First-principles data

Crystal, Symmetry, System, Functional, Remark, Result
niobium silicide (NbSi2), P6_222, "Ni impurity, rich limits from the elemental reference phases or the onset of spontaneous vacancy formation, neglecting secondary compound phases", PBEsol on r2SCAN geometries, the same calculation in r2SCAN missed its lab check; this route is in doubt, "equilibrium activation energy Q for diffusion via Nb vacancies in the Nb-rich limit, measured from its lowest-energy site 10.52 eV; equilibrium activation energy Q for diffusion via Nb vacancies in the Si-rich limit, measured from its lowest-energy site 6.31 eV"
NbN, P-6m2, "dissolved Sn, rich limits set by the pure elements or spontaneous vacancies, ignoring other compounds", DFT (r2SCAN), this method missed its lab check, "equilibrium activation energy Q for diffusion via Nb vacancies in the Nb-rich limit, measured from its lowest-energy site 6.56 eV; equilibrium activation energy Q for diffusion via Nb vacancies in the N-rich limit, measured from its lowest-energy site 3.90 eV"
niobium carbide (NbC), Fm-3m, "Cr impurity, rich limits from the elemental reference phases or the onset of spontaneous vacancy formation, neglecting secondary compound phases", DFT (r2SCAN), this method missed its lab check; this route is in doubt, "equilibrium activation energy Q for diffusion via Nb vacancies in the Nb-rich limit, measured from its lowest-energy site 7.69 eV; equilibrium activation energy Q for diffusion via Nb vacancies in the C-rich limit, measured from its lowest-energy site 7.62 eV"
niobium nitride (Nb2N), P-31m, "Ti impurity, rich limits from the elemental reference phases or the onset of spontaneous vacancy formation, neglecting secondary compound phases", PBEsol on r2SCAN geometries, the same calculation in r2SCAN missed its lab check, "equilibrium activation energy Q for diffusion via Nb vacancies in the Nb-rich limit, measured from its lowest-energy site 6.37 eV; equilibrium activation energy Q for diffusion via Nb vacancies in the N-rich limit, measured from its lowest-energy site 4.76 eV"